{"compound": "NbS2I2", "system": "Te substituting for I in a sheet, 25% Te", "method": "r²SCAN", "conduction band minimum below the vacuum level [eV]": 5.31}
{"compound": "B6C3SeS2", "system": "ultrathin sheet", "method": "LDA", "remark": "doubtful", "conduction band minimum below the vacuum level [eV]": 3.92}
{"compound": "orthorhombic SnSi2CGe2", "space_group": "Imm2", "system": "(100) face, slab thickness = 3.8 Å", "method": "GGA-PBE", "conduction band minimum below the vacuum level [eV]": 4.07}
{"compound": "anatase-type zirconium dioxide", "space_group": "I4_1/amd", "system": "(110) face, slab thickness = 4.3 Å", "method": "GGA-PBE", "conduction band minimum below the vacuum level [eV]": 2.56, "experimental value": "ZrO2 (phase not stated): electron affinity = 2.5 eV"}
{"compound": "trigonal CdHgSeTe", "space_group": "P3m1", "system": "(11-20) face, slab thickness = 4.6 Å", "method": "LDA", "conduction band minimum below the vacuum level [eV]": 4.05}
{"compound": "orthorhombic BaAg2TiSe4", "space_group": "I222", "system": "(001) face, slab thickness = 4.2 Å", "method": "LDA", "conduction band minimum below the vacuum level [eV]": 4.33}
{"compound": "hexagonal-diamond germanium", "space_group": "P6_3/mmc", "system": "(10-11) face, H-terminated 10.9 Å slab", "method": "LDA", "conduction band minimum below the vacuum level [eV]": 3.43}
{"compound": "Li4NH (lithium nitride hydride)", "system": "(001) surface slab, slab thickness of about 10 Å", "method": "r²SCAN", "conduction band minimum below the vacuum level [eV]": 1.22}
{"compound": "LuN", "space_group": "Fm-3m", "system": "(110) surface, 10.1 Å film", "method": "RPBE", "conduction band minimum below the vacuum level [eV]": 2.02}
{"compound": "HfZrO4", "space_group": "P21/m", "system": "(010) surface, 3.6 Å film", "method": "HSE06@PBE", "conduction band minimum below the vacuum level [eV]": 1.94}
{"compound": "Hf2ZrS2Se4", "system": "ultrathin sheet", "method": "HSE", "conduction band minimum below the vacuum level [eV]": 4.87}
{"compound": "trigonal Ga2AsSb", "space_group": "P3m1", "system": "(11-20) face, slab thickness = 8.5 Å", "method": "HSE", "conduction band minimum below the vacuum level [eV]": 3.63}
{"compound": "CdHgSe2", "space_group": "P3m1", "system": "(11-20) surface, 4.4 Å film", "method": "PBE+D3(BJ)", "conduction band minimum below the vacuum level [eV]": 3.98}
{"compound": "wolframite-type scandium tantalate", "system": "(001) face, slab thickness = 5.2 Å", "method": "GGA-PBEsol", "conduction band minimum below the vacuum level [eV]": 3.91}
{"compound": "orthorhombic SnSiO4", "space_group": "P2_12_12", "system": "(010) face, slab thickness = 4.9 Å", "method": "PBE0@PBE", "conduction band minimum below the vacuum level [eV]": 4.18}
{"compound": "orthorhombic TiWO5", "space_group": "Pmn2_1", "system": "(100) face, slab thickness = 5.7 Å", "method": "GGA-PBEsol", "conduction band minimum below the vacuum level [eV]": 5.40}
{"compound": "rhombohedral Sb2Te3 (antimony(III) telluride)", "space_group": "R-3m", "system": "ultrathin sheet, 3-layer slab", "method": "HSE", "conduction band minimum below the vacuum level [eV]": 4.33}
{"compound": "SiS2 (silicon disulfide)", "system": "Se_S defect in a sheet, 1 out of 24", "method": "r2SCAN+D3(BJ)", "conduction band minimum below the vacuum level [eV]": 3.69}
{"compound": "trigonal Ca2SbCl", "space_group": "P3m1", "system": "(11-20) face, slab thickness = 4.6 Å", "method": "GGA-PBE", "conduction band minimum below the vacuum level [eV]": 2.67}
{"compound": "tetragonal SiO2 (silica)", "space_group": "I-4", "system": "(110) face, slab thickness = 12.5 Å", "method": "HSE06@PBE", "conduction band minimum below the vacuum level [eV]": 3.95, "experimental value": "SiO2 (amorphous): electron affinity = 0.9 eV (300 K, approximate)"}
{"compound": "hexagonal cesium cadmium bromide", "system": "(10-10) face, slab thickness = 6.6 Å", "method": "PBE0@PBE", "conduction band minimum below the vacuum level [eV]": 1.83}
{"compound": "hexagonal BN (boron nitride)", "space_group": "P-6m2", "system": "ultrathin sheet, 4-layer slab", "method": "LDA", "remark": "doubtful", "conduction band minimum below the vacuum level [eV]": 2.15, "experimental value": "BN (cubic, F-43m): electron affinity = -0.3 eV"}
{"compound": "zinc-blende SiGe", "space_group": "F-43m", "system": "(110) face, H-terminated 11.9 Å slab", "method": "GGA-PBEsol", "conduction band minimum below the vacuum level [eV]": 3.55}
{"compound": "orthorhombic GeSi3", "space_group": "Pmc2_1", "system": "(010) face, H-terminated 13.4 Å slab", "method": "LDA", "conduction band minimum below the vacuum level [eV]": 3.90}
{"compound": "WMoS2Se2", "space_group": "Pm", "system": "sheet, 1 layer", "method": "r2SCAN+D3(BJ)", "conduction band minimum below the vacuum level [eV]": 3.96}
{"compound": "orthorhombic MgHf2O5", "space_group": "Cmcm", "system": "(001) face, slab thickness = 15.5 Å", "method": "GGA-PBE", "conduction band minimum below the vacuum level [eV]": 1.64}
{"compound": "wurtzite zinc sulphide", "system": "(10-10) face, slab thickness = 13.1 Å", "method": "SCAN", "conduction band minimum below the vacuum level [eV]": 3.49, "experimental value": "ZnS (phase not stated): electron affinity = 3.8 eV"}
{"compound": "monoclinic Hf2SSe3", "space_group": "C2/m", "system": "ultrathin sheet, 1-layer", "method": "optB88-vdW", "conduction band minimum below the vacuum level [eV]": 5.25}
{"compound": "InSbSeTe2", "space_group": "R3m", "system": "sheet, 1 layer", "method": "LDA", "remark": "doubtful", "conduction band minimum below the vacuum level [eV]": 4.59}
{"compound": "orthorhombic magnesium germanium nitride", "space_group": "Pna2_1", "system": "(100) face, slab thickness = 13.7 Å", "method": "GGA-PBEsol", "conduction band minimum below the vacuum level [eV]": 3.46}
{"compound": "δ-gallium selenide", "system": "ultrathin sheet, 3-layer slab", "method": "PBE+D3(BJ)", "conduction band minimum below the vacuum level [eV]": 4.05, "experimental value": "GaSe (phase not stated): electron affinity = 3.35 eV"}
{"compound": "MgZn2Te3", "space_group": "Imm2", "system": "(100) surface, 10.9 Å film", "method": "GGA-PBEsol", "conduction band minimum below the vacuum level [eV]": 3.44}